Simulation summary

| Compound | Case | Functional | Remark | Result |
|---|---|---|---|---|
| α-cristobalite SiO$_2$(101) surface with 4.9 single silanol groups/nm² | reaction O-AlMe(OiPr)* + NH3 → O-AlMe(NH2)* + iPrOH (co-reactant's ligand exchange; following O-H* + AlMe2(OiPr) → O-AlMe(OiPr)* + CH4; the grafted Al is bonded to one O and one OH of the surface), simulation cell of area 1.63 nm² | transition-state theory on HSE06-D3(BJ)//r2SCAN+rVV10 | r2SCAN+rVV10 missed its lab check on barriers | log10 of the rate constant of crossing the barrier in s⁻¹ (from the adsorbed state, 400 °C) 7.7 |
| Si(100)-(2×1), with one H on each dimer atom | reaction Si-H* + In(acac)3 → Si-In(acac)2* + Hacac (ligand exchange on a hydrogen-ended surface), 1.18 nm² cell | transition-state theory on HSE06-D3(BJ)//r2SCAN+rVV10 with a ωB97M-V cluster correction | not checked against measurements; crowded by its periodic images | log10 of the rate constant of crossing the barrier in s⁻¹ (from the adsorbed state, 100 °C) -12.2; log10 of the rate constant of crossing the barrier in s⁻¹ (from the adsorbed state, 200 °C) -6.9; log10 of the rate constant of crossing the barrier in s⁻¹ (from the adsorbed state, 300 °C) -3.4; log10 of the rate constant of crossing the barrier in s⁻¹ (from the adsorbed state, 400 °C) -1.0 |
| adsorbate-free Ge(001)-(2×1) | reaction PH2C(CH3)3(g) → PHC(CH3)3* + H* (dissociative adsorption) at the two atoms of one dimer (bare Ge and bare Ge), surface supercell of 2.56 nm² | transition-state theory on r2SCAN+rVV10 | this method missed its lab check on barriers | log10 of the rate constant of crossing the barrier in s⁻¹ (from the adsorbed state, 300 °C) 5.8; log10 of the rate constant of crossing the barrier in s⁻¹ (from the adsorbed state, 400 °C) 6.8; log10 of the rate constant of crossing the barrier in s⁻¹ (from the adsorbed state, 500 °C) 7.6 |
| hydroxylated m-HfO$_2$($\bar{1}$11) (2.3 terminal OH, 2.3 bridging OH and 2.3 H$_2$O per nm²) | reaction O-H* + GaMe3 → O-GaMe2* + CH4 (first ligand exchange), surface supercell of 1.31 nm² | transition-state theory on rev-vdW-DF2//r2SCAN+rVV10 | r2SCAN+rVV10 missed its lab check on barriers; other bonds change too | log10 of the rate constant of crossing the barrier in s⁻¹ (from the adsorbed state, 100 °C) 6.2; log10 of the rate constant of crossing the barrier in s⁻¹ (from the adsorbed state, 200 °C) 7.7; log10 of the rate constant of crossing the barrier in s⁻¹ (from the adsorbed state, 300 °C) 8.7; log10 of the rate constant of crossing the barrier in s⁻¹ (from the adsorbed state, 400 °C) 9.4 |
| bare ZrO$_2$($\bar{1}$11) (monoclinic) | reaction N2H4 → NHNH2* + H* (dissociative adsorption), simulation cell of area 1.33 nm² | transition-state theory on RPBE//r2SCAN+rVV10 | r2SCAN+rVV10 missed its lab check on barriers; a higher saddle may lie on the way | log10 of the rate constant of crossing the barrier in s⁻¹ (from the adsorbed state, 100 °C) 3.4; log10 of the rate constant of crossing the barrier in s⁻¹ (from the adsorbed state, 200 °C) 5.4; log10 of the rate constant of crossing the barrier in s⁻¹ (from the adsorbed state, 300 °C) 6.7; log10 of the rate constant of crossing the barrier in s⁻¹ (from the adsorbed state, 400 °C) 7.7 |
| clean InN(0001)-2×2 with In adatoms | reaction Al(CH3)3(g) → Al(CH3)2* + CH3* (dissociative adsorption; Al(CH3)2 goes to the In rest atom and CH3 to the In adatom) at an adatom and the nearest rest atom (bare In and bare In), 1.30 nm² cell | transition-state theory on r2SCAN+rVV10 | this method missed its lab check on barriers | log10 of the rate constant of crossing the barrier in s⁻¹ (from the adsorbed state, 400 °C) 11.4; log10 of the rate constant of crossing the barrier in s⁻¹ (from the adsorbed state, 550 °C) 11.8; log10 of the rate constant of crossing the barrier in s⁻¹ (from the adsorbed state, 700 °C) 12.1 |
| β-Si$_3$N$_4$(0001) terminated with 6.0 NH$_2$ and 6.0 NH groups per nm² | reaction N-H* + Ta(OEt)5 → N-Ta(OEt)4* + EtOH (first ligand exchange), simulation cell of area 1.50 nm² | transition-state theory on r2SCAN+rVV10 | this method missed its lab check on barriers; the products lie above the transition state | log10 of the rate constant of crossing the barrier in s⁻¹ (from the adsorbed state, 100 °C) 2.5; log10 of the rate constant of crossing the barrier in s⁻¹ (from the adsorbed state, 200 °C) 4.7; log10 of the rate constant of crossing the barrier in s⁻¹ (from the adsorbed state, 300 °C) 6.1; log10 of the rate constant of crossing the barrier in s⁻¹ (from the adsorbed state, 400 °C) 7.1 |
| hydroxylated α-Al$_2$O$_3$(0001), with 15.3 bridging OH per nm² | reaction O-H* + P(NMe2)3 → O-P(NMe2)2* + HNMe2 (first ligand exchange), simulation cell of area 1.37 nm² | transition-state theory on HSE06-D3(BJ)//r2SCAN+rVV10 | r2SCAN+rVV10 missed its lab check on barriers; a lower path may exist | log10 of the rate constant of crossing the barrier in s⁻¹ (from the adsorbed state, 100 °C) -21.0; log10 of the rate constant of crossing the barrier in s⁻¹ (from the adsorbed state, 200 °C) -14.0; log10 of the rate constant of crossing the barrier in s⁻¹ (from the adsorbed state, 300 °C) -9.4; log10 of the rate constant of crossing the barrier in s⁻¹ (from the adsorbed state, 400 °C) -6.2 |